Computed values

optB88-vdW//r²SCAN+rVV10 gives the reaction Ru(EtCp)* + H2 → RuH* + EtCpH on methylated amorphous SiO2 (a model of SiOCH), with 2.8 Si-CH3 and 1.4 OH per nm², carrying the product of O-H* + Ru(EtCp)(NC4H4) → O-Ru(EtCp)* + pyrrole (slab cell with a surface area of 1.45 nm²) (remark: not checked against measurements; from a constrained structure, not a true saddle; one patch of a glass that a learned potential made; the reference surface relaxed to a lower form; the slab may have a lower form) a transition-state energy (relative to the separated reactants) of 0.68 eV.

r²SCAN+rVV10 predicts that the reaction Ru(chd)(CO)3 → Ru(CO)3* + chd* (Ru(chd)(CO)3 = tricarbonyl(1,3-cyclohexadiene)ruthenium) at a full inhibitor layer of acetylacetone (enol) (bound by Hacac → C5H7O2* + ½ H2; 2.7 per nm²), less one molecule per cell, on clean Cu(111) (slab cell with a surface area of 1.48 nm²) (remark: not checked against measurements; a higher saddle may lie on the way; the inhibitors move aside, over an unknown barrier) has a transition-state energy (relative to the separated reactants) of -0.82 eV, an activation barrier (from the adsorbed state) of 0.48 eV and a shift of the transition-state energy by the inhibitor (inhibited less uninhibited surface, each at its best site) of 0.26 eV.

r²SCAN+rVV10 gives the reaction [C11H19O2]* + Mo(CO)6 → [C11H19O2]Mo(CO)5* + CO at a full inhibitor layer of 2,2,6,6-tetramethyl-3,5-heptanedione (enol) (bound by Hthd → C11H19O2* + ½ H2; 1.7 per nm²) on TiN (100), bare (slab cell with a surface area of 1.78 nm²) (remark: not checked against measurements; from a constrained structure, not a true saddle) a transition-state energy (relative to the separated reactants) of 1.68 eV.

rev-vdW-DF2//r²SCAN+rVV10 predicts that the reaction HfCl4 → HfCl3* + Cl* at a full inhibitor layer of (dimethylamino)dimethyl(octyl)silane (bound by SiMe2(nOct)(NMe2) → SiC12H28N* + ½ H2; 1.9 per nm²), less one molecule per cell, on clean Ru(0001) (slab cell with a surface area of 1.57 nm²) (remark: not checked against measurements; the inhibitors move aside, over an unknown barrier; the reference layer relaxed to a lower form; the top may be a constrained point on the way into the layer) has a transition-state energy (relative to the separated reactants) of -0.57 eV and a shift of the transition-state energy by the inhibitor (inhibited less uninhibited surface, each at its best site) of 1.75 eV.

r²SCAN+rVV10 predicts that the reaction O-H* + HfCl4 → O-HfCl3* + HCl at a full inhibitor layer of butanethiol (bound by BuSH + OH* → C4H9S* + H2O; 3.8 per nm²) on hydroxylated monoclinic HfO2(-111) slab with a terminal OH density of 2.3 nm⁻² and a bridging OH density of 2.3 nm⁻² (slab cell with a surface area of 1.31 nm²) (remark: not checked against measurements; from a constrained structure, not a true saddle; the true top may be higher) has a transition-state energy (relative to the separated reactants) of 0.54 eV, an activation barrier (from the adsorbed state) of 1.61 eV and a shift of the transition-state energy by the inhibitor (inhibited less uninhibited surface, each at its best site) of 3.02 eV.

rev-vdW-DF2//r²SCAN+rVV10 predicts that the reaction [C6H5N]H* + Ru(EtCp)2 → [C6H5N]Ru(EtCp)* + EtCpH (Ru(EtCp)2 = bis(ethylcyclopentadienyl)ruthenium) at a full inhibitor layer of aniline (bound by aniline → C6H6N* + ½ H2; 3.5 per nm²) on W(110), with half a layer of O in threefold hollows (2×1) (1.70 nm² cell) (remark: not checked against measurements; from a constrained structure, not a true saddle) has a transition-state energy (relative to the separated reactants) of 5.24 eV and an activation barrier (from the adsorbed state) of 5.69 eV.

rev-vdW-DF2//r²SCAN+rVV10 predicts that the reaction [C4H9S]* + Hf(NMe2)4 → NMe2* + [C4H9S]Hf(NMe2)3 (Hf(NMe2)4 = tetrakis(dimethylamido)hafnium) at a full inhibitor layer of butanethiol (bound by BuSH → C4H9S* + ½ H2; 5.0 per nm²) on Mo(110) surface covered by half a monolayer of oxygen on triply coordinated sites in a (2×1) pattern (slab cell with a surface area of 1.82 nm²) (remark: not checked against measurements; from a constrained structure, not a true saddle) has a transition-state energy (relative to the separated reactants) of 3.32 eV and an activation barrier (from the adsorbed state) of 3.93 eV.

HSE06-D3(BJ)//r²SCAN+rVV10 predicts that the reaction [C6H12BO2]* + Ru(tmm)(CO)3 → [C6H12BO2]Ru(tmm)(CO)2* + CO (Ru(tmm)(CO)3 = tricarbonyl(trimethylenemethane)ruthenium) at a full inhibitor layer of pinacolborane (bound by HBpin + H* → BC6H12O2* + H2; 1.7 per nm²), less one molecule per cell, on amorphous Si3N4 with 4.3 NH2 and 4.3 NH per 100 Å² of surface (slab cell with a surface area of 1.16 nm²) (remark: not checked against measurements; its edge-sharing tetrahedra may be unusually reactive; one patch of a glass that a learned potential made; the slab has a lower form) has a transition-state energy (relative to the separated reactants) of 1.26 eV, an activation barrier (from the adsorbed state) of 2.13 eV, a reaction energy (from the separated reactants to the adsorbed products) of 0.94 eV and a reaction energy (from the separated reactants to the separated products) of 1.12 eV.

HSE06-D3(BJ)//r²SCAN+rVV10 gives the reaction O-[C6H12BO2]* + MoO2Cl2 → O-MoOCl2(O[C6H12BO2])* at a full inhibitor layer of pinacolborane (bound by HBpin + H* → BC6H12O2* + H2; 2.7 per nm²), less one molecule per cell, on a-Al2O3 with a surface OH coverage of 7.2 per nm² (slab cell with a surface area of 1.11 nm²) (remark: not checked against measurements; one patch of a glass that a learned potential made; the slab has a lower form) a transition-state energy (relative to the separated reactants) of 0.71 eV, an activation barrier (from the adsorbed state) of 2.35 eV and a reaction energy (from the separated reactants to the adsorbed products) of -0.31 eV.